Simulation summary

According to r2SCAN+rVV10, monoclinic Br1 Nd1 S1 in P21/c has a √⟨u_a²⟩ of Br at 298 K of 0.121 angstrom, an rms displacement of Br along the b axis at 298 K of 0.128 angstrom and a 298 K rms displacement ⟨u_c²⟩^(1/2) of bromine atoms of 0.149 angstrom. According to r2SCAN, tetragonal CdBeSe2 (cadmium beryllium selenide) in I-42d has a 298 K rms displacement ⟨u_c²⟩^(1/2) of cadmium atoms of 0.125 angstrom, a u_rms of Cd perpendicular to c at 298 K of 0.112 angstrom, a 298 K rms displacement ⟨u_c²⟩^(1/2) of beryllium atoms of 0.104 angstrom, a u_rms of Be perpendicular to c at 298 K of 0.104 angstrom, a 298 K rms displacement ⟨u_c²⟩^(1/2) of selenium atoms of 0.097 angstrom and a u_rms of Se perpendicular to c at 298 K of 0.092 angstrom. At the r2SCAN+U+rVV10 level, monoclinic Mn5SnO12 (manganese tin oxide) in C2/m shows a √⟨u_a²⟩ of Mn at 298 K of 0.054 angstrom, an rms displacement of Mn along the b axis at 298 K of 0.054 angstrom, a 298 K rms displacement ⟨u_c²⟩^(1/2) of manganese atoms of 0.087 angstrom, a √⟨u_a²⟩ of Sn at 298 K of 0.054 angstrom, an rms displacement of Sn along the b axis at 298 K of 0.053 angstrom and a 298 K rms displacement ⟨u_c²⟩^(1/2) of tin atoms of 0.142 angstrom. At the r2SCAN+U level, Ca3Mn2Si4O14 in C2/c shows a √⟨u_a²⟩ of Si at 298 K of 0.070 angstrom, an rms displacement of Si along the b axis at 298 K of 0.073 angstrom, a 298 K rms displacement ⟨u_c²⟩^(1/2) of silicon atoms of 0.069 angstrom, a √⟨u_a²⟩ of O at 298 K of 0.091 angstrom, an rms displacement of O along the b axis at 298 K of 0.093 angstrom and a 298 K rms displacement ⟨u_c²⟩^(1/2) of oxygen atoms of 0.084 angstrom. According to r2SCAN, monoclinic C2 Gd1 K1 O6 in C2/c has a √⟨u_a²⟩ of C at 298 K of 0.100 angstrom, an rms displacement of C along the b axis at 298 K of 0.098 angstrom, a 298 K rms displacement ⟨u_c²⟩^(1/2) of carbon atoms of 0.109 angstrom, a √⟨u_a²⟩ of O at 298 K of 0.136 angstrom, an rms displacement of O along the b axis at 298 K of 0.126 angstrom and a 298 K rms displacement ⟨u_c²⟩^(1/2) of oxygen atoms of 0.147 angstrom. At the r2SCAN level, trigonal C6 Cd2 N6 Os1 in P-31m shows a 298 K rms displacement ⟨u_c²⟩^(1/2) of nitrogen atoms of 0.128 angstrom and a u_rms of N perpendicular to c at 298 K of 0.131 angstrom. According to r2SCAN, orthorhombic intermetallic CaMgPt in Pnma has a √⟨u_a²⟩ of Pt at 298 K of 0.093 angstrom, an rms displacement of Pt along the b axis at 298 K of 0.092 angstrom and a 298 K rms displacement ⟨u_c²⟩^(1/2) of platinum atoms of 0.096 angstrom. At the r2SCAN level, Y2FeC4 in Ibam shows a √⟨u_a²⟩ of C at 298 K of 0.071 angstrom, an rms displacement of C along the b axis at 298 K of 0.079 angstrom and a 298 K rms displacement ⟨u_c²⟩^(1/2) of carbon atoms of 0.074 angstrom. At the r2SCAN level, Li4PbO4 in Cmcm shows a √⟨u_a²⟩ of Li at 298 K of 0.103 angstrom, an rms displacement of Li along the b axis at 298 K of 0.103 angstrom, a 298 K rms displacement ⟨u_c²⟩^(1/2) of lithium atoms of 0.105 angstrom, a √⟨u_a²⟩ of Pb at 298 K of 0.072 angstrom, an rms displacement of Pb along the b axis at 298 K of 0.093 angstrom and a 298 K rms displacement ⟨u_c²⟩^(1/2) of lead atoms of 0.072 angstrom. According to r2SCAN, monoclinic SrYCuS3 (strontium yttrium copper sulfide) in P21/m has a √⟨u_a²⟩ of Sr at 298 K of 0.096 angstrom, an rms displacement of Sr along the b axis at 298 K of 0.085 angstrom, a 298 K rms displacement ⟨u_c²⟩^(1/2) of strontium atoms of 0.102 angstrom, a √⟨u_a²⟩ of Y at 298 K of 0.084 angstrom, an rms displacement of Y along the b axis at 298 K of 0.075 angstrom and a 298 K rms displacement ⟨u_c²⟩^(1/2) of yttrium atoms of 0.089 angstrom. According to r2SCAN, orthorhombic Ca2HfO4 (calcium hafnium oxide) in Pbca has a √⟨u_a²⟩ of Ca at 298 K of 0.086 angstrom, an rms displacement of Ca along the b axis at 298 K of 0.087 angstrom, a 298 K rms displacement ⟨u_c²⟩^(1/2) of calcium atoms of 0.074 angstrom, a √⟨u_a²⟩ of Hf at 298 K of 0.059 angstrom, an rms displacement of Hf along the b axis at 298 K of 0.058 angstrom and a 298 K rms displacement ⟨u_c²⟩^(1/2) of hafnium atoms of 0.066 angstrom. According to r2SCAN+U, tetragonal Ba3 Fe1 O7 Sb1 in I4mm has a 298 K rms displacement ⟨u_c²⟩^(1/2) of oxygen atoms of 0.093 angstrom and a u_rms of O perpendicular to c at 298 K of 0.088 angstrom. At the r2SCAN level, tetragonal BaNd2CoS5 (barium neodymium cobalt sulfide) in I4/mcm shows a 298 K rms displacement ⟨u_c²⟩^(1/2) of barium atoms of 0.108 angstrom, a u_rms of Ba perpendicular to c at 298 K of 0.109 angstrom, a 298 K rms displacement ⟨u_c²⟩^(1/2) of neodymium atoms of 0.089 angstrom, a u_rms of Nd perpendicular to c at 298 K of 0.082 angstrom, a 298 K rms displacement ⟨u_c²⟩^(1/2) of cobalt atoms of 0.074 angstrom and a u_rms of Co perpendicular to c at 298 K of 0.096 angstrom. According to r2SCAN+rVV10, tetragonal Cu2GaAlTe4 (copper gallium aluminum telluride) in I-4 has a 298 K rms displacement ⟨u_c²⟩^(1/2) of tellurium atoms of 0.100 angstrom and a u_rms of Te perpendicular to c at 298 K of 0.100 angstrom. According to r2SCAN, orthorhombic Na2 O7 Te1 U1 in Ama2 has a √⟨u_a²⟩ of Te at 298 K of 0.053 angstrom, an rms displacement of Te along the b axis at 298 K of 0.059 angstrom, a 298 K rms displacement ⟨u_c²⟩^(1/2) of tellurium atoms of 0.071 angstrom, a √⟨u_a²⟩ of O at 298 K of 0.094 angstrom, an rms displacement of O along the b axis at 298 K of 0.101 angstrom and a 298 K rms displacement ⟨u_c²⟩^(1/2) of oxygen atoms of 0.106 angstrom. At the r2SCAN+rVV10 level, trigonal Cs2 H12 N6 Sn1 in P-3 shows a 298 K rms displacement ⟨u_c²⟩^(1/2) of cesium atoms of 0.191 angstrom, a u_rms of Cs perpendicular to c at 298 K of 0.138 angstrom, a 298 K rms displacement ⟨u_c²⟩^(1/2) of tin atoms of 0.122 angstrom, a u_rms of Sn perpendicular to c at 298 K of 0.126 angstrom, a 298 K rms displacement ⟨u_c²⟩^(1/2) of nitrogen atoms of 0.143 angstrom and a u_rms of N perpendicular to c at 298 K of 0.143 angstrom.